DFT results

r2SCAN+rVV10 gives PbSe2 (No. 140) an absorption of a small sphere in water (400 to 700 nm) of 6.1 μm²/μm³ and an absorption of a small sphere in water (700 to 1350 nm) of 2.3 μm²/μm³.
r2SCAN predicts that BaPt2Au4 (I4/mmm) has an absorption of a small sphere in water (400 to 700 nm) of 18 μm²/μm³ and an absorption of a small sphere in water (700 to 1350 nm) of 5.1 μm²/μm³.
r2SCAN predicts that In3Cu2Sr (No. 191) has an absorption of a small sphere in water (400 to 700 nm) of 18 μm²/μm³ and an absorption of a small sphere in water (700 to 1350 nm) of 3.7 μm²/μm³.
r2SCAN gives Zr3P2 (Pnma) an absorption of a small sphere in water (400 to 700 nm) of 16 μm²/μm³ and an absorption of a small sphere in water (700 to 1350 nm) of 5.4 μm²/μm³.
r2SCAN predicts that Y2MnPdC (P4/mmm) has an absorption of a small sphere in water (400 to 700 nm) of 21 μm²/μm³ and an absorption of a small sphere in water (700 to 1350 nm) of 6.8 μm²/μm³.
r2SCAN predicts that LiMg2Tl (Fm-3m) has an absorption of a small sphere in water (400 to 700 nm) of 6.0 μm²/μm³ and an absorption of a small sphere in water (700 to 1350 nm) of 2.4 μm²/μm³.
r2SCAN gives La2YNi2 (Cmmm) an absorption of a small sphere in water (400 to 700 nm) of 16 μm²/μm³ and an absorption of a small sphere in water (700 to 1350 nm) of 4.5 μm²/μm³.
r2SCAN+rVV10 gives La4GeSb2Te (No. 10) an absorption of a small sphere in water (400 to 700 nm) of 13 μm²/μm³ and an absorption of a small sphere in water (700 to 1350 nm) of 6.4 μm²/μm³.
r2SCAN predicts that Al3Au2RhZrHf2 (No. 38) has an absorption of a small sphere in water (400 to 700 nm) of 14 μm²/μm³ and an absorption of a small sphere in water (700 to 1350 nm) of 5.1 μm²/μm³.
r2SCAN predicts that Ru6HfP4 (No. 187) has an absorption of a small sphere in water (400 to 700 nm) of 9.6 μm²/μm³ and an absorption of a small sphere in water (700 to 1350 nm) of 3.6 μm²/μm³.
r2SCAN predicts that Al5FeY (No. 123) has an absorption of a small sphere in water (400 to 700 nm) of 13 μm²/μm³ and an absorption of a small sphere in water (700 to 1350 nm) of 4.6 μm²/μm³.
r2SCAN+rVV10 predicts that Sn4AgTe5 (No. 139) has an absorption of a small sphere in water (400 to 700 nm) of 9.7 μm²/μm³ and an absorption of a small sphere in water (700 to 1350 nm) of 2.1 μm²/μm³.
r2SCAN gives PdRbH3 (No. 194) an absorption of a small sphere in water (400 to 700 nm) of 38 μm²/μm³ and an absorption of a small sphere in water (700 to 1350 nm) of 0.82 μm²/μm³.
r2SCAN predicts that Cu3Ir2 (No. 166) has an absorption of a small sphere in water (400 to 700 nm) of 12 μm²/μm³ and an absorption of a small sphere in water (700 to 1350 nm) of 2.6 μm²/μm³.
r2SCAN predicts that Zn8Cu4Zr (No. 139) has an absorption of a small sphere in water (400 to 700 nm) of 18 μm²/μm³ and an absorption of a small sphere in water (700 to 1350 nm) of 3.9 μm²/μm³.
r2SCAN predicts that Zn3AgSc4 (No. 166) has an absorption of a small sphere in water (400 to 700 nm) of 20 μm²/μm³ and an absorption of a small sphere in water (700 to 1350 nm) of 9.3 μm²/μm³.
r2SCAN gives Au6MgCa (No. 25) an absorption of a small sphere in water (400 to 700 nm) of 31 μm²/μm³ and an absorption of a small sphere in water (700 to 1350 nm) of 2.6 μm²/μm³.
r2SCAN predicts that SnPd4Y2Ge3 (No. 115) has an absorption of a small sphere in water (400 to 700 nm) of 23 μm²/μm³ and an absorption of a small sphere in water (700 to 1350 nm) of 5.8 μm²/μm³.
r2SCAN predicts that AgCa3Si3 (No. 12) has an absorption of a small sphere in water (400 to 700 nm) of 11 μm²/μm³ and an absorption of a small sphere in water (700 to 1350 nm) of 6.1 μm²/μm³.
r2SCAN predicts that ZnAuAg (No. 44) has an absorption of a small sphere in water (400 to 700 nm) of 25 μm²/μm³ and an absorption of a small sphere in water (700 to 1350 nm) of 1.3 μm²/μm³.
r2SCAN gives Zn4Au2La (No. 65) an absorption of a small sphere in water (400 to 700 nm) of 17 μm²/μm³ and an absorption of a small sphere in water (700 to 1350 nm) of 4.3 μm²/μm³.
r2SCAN gives Cr5ZrP3 (No. 11) an absorption of a small sphere in water (400 to 700 nm) of 13 μm²/μm³ and an absorption of a small sphere in water (700 to 1350 nm) of 3.9 μm²/μm³.
r2SCAN predicts that Sn2Mg3Sr (No. 12) has an absorption of a small sphere in water (400 to 700 nm) of 11 μm²/μm³ and an absorption of a small sphere in water (700 to 1350 nm) of 3.4 μm²/μm³.
r2SCAN predicts that Ba4Au3 (C2/m) has an absorption of a small sphere in water (400 to 700 nm) of 55 μm²/μm³ and an absorption of a small sphere in water (700 to 1350 nm) of 7.2 μm²/μm³.
r2SCAN predicts that HgLa2Ge2 (No. 127) has an absorption of a small sphere in water (400 to 700 nm) of 15 μm²/μm³ and an absorption of a small sphere in water (700 to 1350 nm) of 4.4 μm²/μm³.
r2SCAN gives ordered Mg0.75Zn0.25Ag3 (No. 123) an absorption of a small sphere in water (400 to 700 nm) of 30 μm²/μm³ and an absorption of a small sphere in water (700 to 1350 nm) of 0.49 μm²/μm³.
r2SCAN+rVV10 gives La4ZnSe2S (P2/m) an absorption of a small sphere in water (400 to 700 nm) of 29 μm²/μm³ and an absorption of a small sphere in water (700 to 1350 nm) of 9.1 μm²/μm³.
r2SCAN predicts that MnNiPdAl (I-4m2) has an absorption of a small sphere in water (400 to 700 nm) of 22 μm²/μm³ and an absorption of a small sphere in water (700 to 1350 nm) of 6.9 μm²/μm³.
r2SCAN gives Ti4PdIn (P4/mmm) an absorption of a small sphere in water (400 to 700 nm) of 14 μm²/μm³ and an absorption of a small sphere in water (700 to 1350 nm) of 4.0 μm²/μm³.
r2SCAN predicts that Li5Tl2 (R-3m) has an absorption of a small sphere in water (400 to 700 nm) of 32 μm²/μm³ and an absorption of a small sphere in water (700 to 1350 nm) of 4.5 μm²/μm³.
r2SCAN predicts that In2Pt9Sb (No. 123) has an absorption of a small sphere in water (400 to 700 nm) of 10 μm²/μm³ and an absorption of a small sphere in water (700 to 1350 nm) of 2.3 μm²/μm³.
r2SCAN gives Ir2TaTiSr (No. 119) an absorption of a small sphere in water (400 to 700 nm) of 14 μm²/μm³ and an absorption of a small sphere in water (700 to 1350 nm) of 7.6 μm²/μm³.